CaINiO$_6$ [P312] was studied in r²SCAN shifted to the HSE06 gap, where its ordinary index n$_o$ at 589 nm (E ⊥ c) equals 2.29 and its refractive index for 589 nm light polarised parallel to the c-axis equals 1.94.
BaPdTe [P6$_3$/mmc] was studied in r²SCAN+rVV10 shifted to the HSE06 gap, where its ordinary index n$_o$ at 589 nm (E ⊥ c) equals 4.09 and its refractive index for 589 nm light polarised parallel to the c-axis equals 3.33.
Within r²SCAN shifted to the HSE06 gap, AcBeGaO$_4$ [I$\bar{4}$] is found to have an ordinary index n$_o$ at 589 nm (E ⊥ c) of 1.83 and a refractive index for 589 nm light polarised parallel to the c-axis of 1.81.
CmAsO$_4$ [I4$_1$/a] was studied in r²SCAN shifted to the HSE06 gap, where its ordinary index n$_o$ at 589 nm (E ⊥ c) equals 1.97 and its refractive index for 589 nm light polarised parallel to the c-axis equals 1.95.
Within r²SCAN+rVV10 shifted to the HSE06 gap, C12H12MnN10O2 [P21/c] is found to have a refractive index n for 589 nm light polarised at 33° to the c axis of 1.49, a refractive index along the b axis at 589 nm of 1.88 and a refractive index at 589 nm in a direction 23° from the a axis of 1.95.
Al2BiSb [I-42d] was studied in r²SCAN shifted to the HSE06 gap+SOC, where its ordinary index n$_o$ at 589 nm (E ⊥ c) equals 4.42 and its refractive index for 589 nm light polarised parallel to the c-axis equals 4.37.
Within r²SCAN shifted to the HSE06 gap+SOC, bismuth indate [R3c] is found to have an ordinary index n$_o$ at 589 nm (E ⊥ c) of 2.43 and a refractive index for 589 nm light polarised parallel to the c-axis of 2.34.
Within r²SCAN shifted to the HSE06 gap, scandium sesquiselenide [P$\bar{1}$] is found to have a refractive index n for 589 nm light polarised at 21° to the c axis of 3.18, a refractive index at 589 nm in a direction 25° from the a axis of 3.23 and a real part of the refractive index at 589 nm with the electric field 14° off the b axis of 3.24.
Ni3(PO4)2·8H2O [C2/m] was studied in r²SCAN+U+rVV10 shifted to the HSE06 gap, where its refractive index at 589 nm in a direction 16° from the a axis equals 1.63, its refractive index along the b axis at 589 nm equals 1.64 and its refractive index n for 589 nm light polarised at 30° to the c axis equals 1.66. When Ni3(PO4)2·8H2O (C2/m) is measured, the refractive index is 1.68 (arupite, at 589 nm, greatest principal value).
AlSiTc [P4/nmm] was studied in r²SCAN shifted to the HSE06 gap, where its ordinary index n$_o$ at 589 nm (E ⊥ c) equals 4.44 and its refractive index for 589 nm light polarised parallel to the c-axis equals 4.79.
Within r²SCAN+U shifted to the HSE06 gap, CuMg14NiO16 [P4/mmm] is found to have an ordinary index n$_o$ at 589 nm (E ⊥ c) of 1.72 and a refractive index for 589 nm light polarised parallel to the c-axis of 1.95.
O$_{13}$Se$_3$Sr$_2$V$_2$ [P2$_1$/c] was studied in r²SCAN shifted to the HSE06 gap, where its refractive index along the b axis at 589 nm equals 1.89, its refractive index n for 589 nm light polarised at 26° to the c axis equals 1.92 and its refractive index at 589 nm in a direction 33° from the a axis equals 2.03.
CeRb$_2$S$_4$Sn [P2/m] was studied in r²SCAN+rVV10 shifted to the HSE06 gap, where its index of refraction for a-polarized light (589 nm) equals 1.67, its n(589 nm, E ⊥ ab) equals 2.41 and its refractive index along the b axis at 589 nm equals 2.42.
Within r²SCAN shifted to the HSE06 gap, BrO$_4$ThV [C2/m] is found to have a refractive index along the b axis at 589 nm of 2.00, a refractive index n for 589 nm light polarised at 3° to the c axis of 2.19 and a refractive index n for 589 nm light polarised nearly normal to the b–c plane of 2.24.
Within r²SCAN shifted to the HSE06 gap, Cs$_2$F$_6$SbTl [R3] is found to have an ordinary index n$_o$ at 589 nm (E ⊥ c) of 1.71 and a refractive index for 589 nm light polarised parallel to the c-axis of 1.68.
Within r²SCAN+rVV10 shifted to the HSE06 gap, AsInRb [C2/m] is found to have a refractive index for 589 nm light polarised parallel to the c-axis of 3.06, a refractive index along the b axis at 589 nm of 3.62 and a refractive index along a* (λ = 589 nm) of 3.73.